First-principles data

compound, space group, case, method, remark, result
tetragonal Ag8Cr, "I4/mmm, tetragonal", "(001) slab, film thickness 8.1 Å", LDA, doubtful, mean density of states in a window of roughly ±0.2 eV centred on EF 0.358 states/eV per atom; spin polarization near EF 6.96 %
monoclinic Ni8PtCo2, "C2/m, monoclinic", -, PET-OMat-S (machine-learned potential), -, atomic volume 11 Å³ per atom
CrNi7, Fm-3m, -, PBEsol+DMFT, -, maximum dynamically screened moment of a d shell in the paramagnetic state 3.046 Bohr magnetons; largest instantaneous d-shell moment m_inst 3.434 Bohr magnetons
monoclinic Al6PtPd7La2, "Pm, monoclinic", -, AM05, doubtful: it includes the strain energy of another functional's geometry, enthalpy of formation -0.9 eV atom⁻¹
monoclinic lithium triniobate, "Cm, monoclinic", "Pb-on-Li substitution (Pb_Li), 1 out of 4", MS1, "doubtful: the moment doesn't fit the electron count, so bands are partly filled on this k-mesh", net spin magnetization integrated over the cell 0.874 Bohr magnetons; largest single-site spin moment (m_max) 0.195 Bohr magnetons
orthorhombic ordered GeSe0.5Te0.5, "Pmc2_1, orthorhombic", "sheet, 1-layer slab", GW (G0W0@r2SCAN), -, calculated minimum direct band gap 1.593 eV
tetragonal NiCo2, "I4/mmm, tetragonal", -, MEAM (force field), -, single-crystal elastic constant C44 101.8 GPa; isotropic Poisson ratio (VRH) 0.308; longitudinal acoustic velocity (polycrystalline average) 5.980 km/s; polycrystalline transverse sound velocity 3.148 km/s; elastic Debye temperature θD 471.0 K
cubic CuPt7, "Fm-3m, cubic", "Ni-on-Pt substitution (Ni_Pt) (next to 12 Pt), 1 out of 28", r2SCAN, -, a-axis length 7.780 angstrom; average distance from the impurity site to the 12 nearest atoms 2.712 angstrom; relative variation of the volume per atom -0.969 %
orthorhombic magnesium selenate, "Pnma, orthorhombic", "P-on-O substitution (P_O) (site 3 of 3), 1 out of 32", r2SCAN+D4, -, net spin magnetization integrated over the cell 1 Bohr magnetons; largest single-site spin moment (m_max) 0.402 Bohr magnetons
tetragonal IrHfCa, "P4/nmm, tetragonal", "(100) slab, film thickness 4.5 Å", PBEsol, -, work function 2.7 eV
tetragonal Ag2Mg4Ca, "P4_2/mnm, tetragonal", "neutral Ca vacancy (V_Ca), relative to the pure elements, supercell of 28 atoms", PBEsol, -, ΔEf 2.6 eV
LiO2Cl, -, "Br substituting for Cl in a sheet, 1 in 8", PBEsol, doubtful, electron affinity (EA) 2.3 eV
tetragonal AlGaPt2Sr, "I-4m2, tetragonal", "(100) slab, film thickness 10.5 Å", HSE06, -, mean density of states in a window of roughly ±0.2 eV centred on EF 0.395 states/eV per atom
triclinic ScBi2YO6, "P1, triclinic", -, AM05, doubtful: it includes the strain energy of another functional's geometry, energy relative to the composition-weighted average of Y3ScO6 and Bi3ScO6 in their R-3 forms 10.29 meV per atom
Y2PdAs2, P63mc, -, PET-OMat-S (machine-learned potential), -, lowest zone-center optical phonon frequency (negative if imaginary) 50.63 cm⁻¹
tetragonal Rb2TeO2F4, "I4/m, tetragonal", -, PBEsol, -, single-crystal elastic constant C33 24.42 GPa; single-crystal elastic constant C44 5.96 GPa; isotropic Poisson ratio (VRH) 0.292; longitudinal acoustic velocity (polycrystalline average) 2.316 km/s; polycrystalline transverse sound velocity 1.255 km/s; elastic Debye temperature θD 155.2 K
tetragonal AlGaSrSe4, "P4/nbm, tetragonal", -, PET-OMat-S (machine-learned potential), -, Voigt–Reuss–Hill shear modulus 15.92 GPa; Hill Young's modulus EH 39.65 GPa; single-crystal elastic constant C11 39.69 GPa; single-crystal elastic constant C12 16.77 GPa; single-crystal elastic constant C13 12.07 GPa; single-crystal elastic constant C33 80.28 GPa
TaW2, C2/m, "(001) surface, 6.1 Å film", r2SCAN, -, mean density of states in a window of roughly ±0.2 eV centred on EF 0.718 states/eV per atom
rhombohedral BiFeO3, R3c, "Zr substituting for Fe, 1 in 8", r2SCAN, -, net spin magnetization integrated over the cell 4 Bohr magnetons; largest single-site spin moment (m_max) 3.885 Bohr magnetons
AuRhO2, P63/mmc, "(10-10) surface, 13.3 Å film", r2SCAN+D3(BJ), -, E_vac − E_VBM 5.0 eV
rhombohedral Hf2Ti3C2N3, "R-3m, rhombohedral", "neutral C vacancy (V_C), relative to the pure elements, supercell of 40 atoms", HSE06, doubtful: it includes the strain energy of another functional's geometry, ΔEf 1.5 eV
CsCl-type ruthenium monosilicide, "Pm-3m, cubic", "Au-on-Si substitution (Au_Si), 1 out of 16", HSE06, doubtful, substitutional energy 3.3 eV
tetragonal Sn3Mg4Ca, "P4/mmm, tetragonal", "Cd-on-Mg substitution (Cd_Mg), doped with 6.25% cadmium", LDA, -, mean density of states in a window of roughly ±0.4 eV centred on EF 0.253 states/eV per atom
La4In3, R-3, -, PBEsol, -, atomic volume 30 Å³ per atom